Calculated properties

formula & symmetry & system & method & remark & result \\
\hline
PbZrO3 & Pbam & Ca on Pb's site, on the 4h site with 8 O neighbours at a mean 2.73 Å, with the pure elements as reservoirs & r2SCAN with HSE06 band edges & not checked against measurements & defect formation energy at mid-gap -4.08 eV; thermodynamically stable charge state at E$_{F}$ = E$_{VBM}$ + E$_{g}$/2 0.00 e \\
amorphous InGaZnO4 of low density (4.75 g/cm³) & - & O atom (bonded to 2 In and 1 Ga at 1.82 to 2.11 Å) (the lower in coupling of 2 such), defect-free, quenched sample 5 & LAK on r2SCAN geometries & such values missed their lab check; a learned potential made the glass & C_Q(¹⁷O) 3.46 MHz \\
4H-SiC & P6$_{3}$mc & substitutional Os impurity at the Si site, in its lowest form at each charge & r2SCAN & its two charges lie on unlike sites or axes; not checked against measurements & transition level ε(+1/0) measured from the VBM 0.72 eV; pressure coefficient of the (+1/0) charge transition level with respect to the valence band edge 2 meV/GPa; pressure dependence of the (+1/0) level depth below E$_{C}$, d(E$_{C}$ − E$_{T}$)/dP 0 meV/GPa \\
amorphous W$_{2}$N with one W atom replaced by Cu & - & mean over sites & RPBE on r2SCAN geometries & not checked against measurements; a learned potential made the glass & ΔE$_{sub}$, reference: bulk Cu, bulk W 0.37 eV \\
clean W(110) surface & - & reaction Hf(MeCp)2Me(OMe) → C14H19HfO* + H* (by C-H scission; Hf(MeCp)2Me(OMe) = methoxo(methyl)bis(methylcyclopentadienyl)hafnium), 1.13 nm² cell & r2SCAN+rVV10 & this method missed its lab check on barriers; crowded by its periodic images; the adsorbed molecule has a nearly broken bond & E$_{a}$ from the adsorbed state 0.17 eV \\
hexagonal CaGa$_{2}$ & P6$_{3}$/mmc & r2SCAN structure & r2SCAN + spin-orbit coupling + Boltzmann transport with a constant mean free path & not checked against measurements & [ρ(B) − ρ(0)]/ρ(0) (orbital, B ⊥ J, mean of three axes, Bλ = 100 T nm) 1.8 %; [ρ(B) − ρ(0)]/ρ(0) (orbital, B ⊥ J, mean of three axes, Bλ = 1000 T nm) 100 %; orbital Δρ$_{∥}$/ρ$_{0}$ averaged over three axes at Bℓ = 100 T·nm 0.22 %; orbital Δρ$_{∥}$/ρ$_{0}$ averaged over three axes at Bℓ = 1000 T·nm 5.5 % \\
amorphous ternary oxide containing indium and gallium in a mole ratio of 1 to 1 & - & Ga atom (bonded to 4 O; 3.81 Å from the defect) at an O vacancy holding one H (charge +1; as H on metal; the missing O was bonded to 2 In and 1 Ga; nearest metals In at 1.8 Å, In at 2.0 Å, Ga at 2.8 Å, In at 3.6 Å and Ga at 3.7 Å) & LAK on r2SCAN geometries & such values missed their lab check; a learned potential made the glass; includes a lasting rearrangement of the glass & nuclear quadrupole coupling constant C_Q of ⁷¹Ga -10.8 MHz \\
amorphous 2:3:1 indium-gallium-zinc oxide & - & O atom (bonded to 2 In and 1 Ga; 3.06 Å from the defect) at an O vacancy holding one H (charge -1; as H on metal; the missing O was bonded to 2 In and 1 Ga; nearest metals Ga at 1.8 Å, In at 2.2 Å, In at 2.2 Å, Ga at 3.4 Å and In at 3.5 Å) & r2SCAN & such values missed their lab check; a learned potential made the glass; it may ionize in a larger cell; metals trap two of the electrons, and in HSE06 such forms are almost never as stable as charge +1; includes a lasting rearrangement of the glass & C_Q(¹⁷O) 4.03 MHz; EFG asymmetry parameter η 0.70 \\